Simulation summary

Within r2SCAN, NiCu₂ [C2/m] is found to have a field gradient Vzz (Ni) of -3.20 ×10²¹ V/m², a field gradient's asymmetry (Ni) of 0.11, a quadrupole coupling size (Ni) of 12.5 MHz and a highest NQR line (Ni) of 6.28 MHz.
Within r2SCAN, MgTi₃Ni₄ [R-3m] is found to have a field gradient Vzz (Mg) of 0.06 ×10²¹ V/m², a field gradient's asymmetry (Mg) of 0.00, a quadrupole coupling size (Mg) of 0.302 MHz and a highest NQR line (Mg) of 0.091 MHz.
Y2C [P63/mmc] was studied in r2SCAN, where its field gradient Vzz (Y) equals 2.27 ×10²¹ V/m², its field gradient's asymmetry (Y) equals 0.00, its field gradient Vzz (C) equals 0.52 ×10²¹ V/m² and its field gradient's asymmetry (C) equals 0.00.
Y₂CoPt₃Ge₄ [P-4m2] was studied in r2SCAN, where its field gradient Vzz (Y) equals 2.88 ×10²¹ V/m², its field gradient's asymmetry (Y) equals 0.08, its field gradient Vzz (Co) equals -1.91 ×10²¹ V/m², its field gradient's asymmetry (Co) equals 0.00, its quadrupole coupling size (Co) equals 19.4 MHz and its highest NQR line (Co) equals 4.16 MHz.
Within r2SCAN+rVV10, CdIn₂Cl₂F₂ [C2/m] is found to have a field gradient Vzz (Cd) of 2.81 ×10²¹ V/m², a field gradient's asymmetry (Cd) of 0.68, a field gradient Vzz (In) of -7.62 ×10²¹ V/m², a field gradient's asymmetry (In) of 0.47, a quadrupole coupling size (In) of 142 MHz and a highest NQR line (In) of 23.3 MHz.
SrCa₃Se₄ [Cmmm] was studied in r2SCAN+rVV10, where its field gradient Vzz (Sr) equals -0.38 ×10²¹ V/m², its field gradient's asymmetry (Sr) equals 0.97, its quadrupole coupling size (Sr) equals 2.81 MHz and its highest NQR line (Sr) equals 0.430 MHz.
C15H14F2N2Si [P-1] was studied in r2SCAN+rVV10, where its field gradient Vzz (Si) equals -5.98 ×10²¹ V/m² and its field gradient's asymmetry (Si) equals 0.93.
Within r2SCAN+rVV10, Cs₂Yb₂BiAs [P4mm] is found to have a field gradient Vzz (Bi) of 16.1 ×10²¹ V/m², a field gradient's asymmetry (Bi) of 0.00, a quadrupole coupling size (Bi) of 164 MHz, a highest NQR line (Bi) of 27.4 MHz, a field gradient Vzz (As) of 2.36 ×10²¹ V/m² and a field gradient's asymmetry (As) of 0.00.